DFT results

Formula & System & Method & Remark & Total Bader charge of the gas-derived atoms at the transition state [e] & net Bader charge on the atoms originating from the gas, with the products adsorbed [e] \\
\hline
OH-functionalized amorphous SiO2 at 4.1 OH/nm² & etch step (*O)3SiF + PF5(g) → (*O)2SiF2 + *OPF4 (PF5 breaking the Si-O back bond), fourfold-coordinated Si, initially 1.56 Å from F and 1.61/1.62/1.63 Å from its O neighbors, 1.61 Å bond dissociates, 1.45 nm² simulation cell & r²SCAN+rVV10 & one patch of a glass that a learned potential made; one site of one small amorphous model; the surface is metastable, as it has a lower form; charges from the smooth valence density & -0.09 & -0.13 \\
(0001) face of beta-Si3N4 carrying 6.0 NH2 and 6.0 NH groups per square nanometer & etch step (*N)2(*NH)HfF + HF(g) → (*N)2HfF2···*NH2 (HF adding across the Hf-N back bond (to *NH); Hf in place of the reacting Si atom; the site also has a dative bond to *NH), 1.50 nm² surface cell & r²SCAN+rVV10 & charges from the smooth valence density & -0.04 & -0.27 \\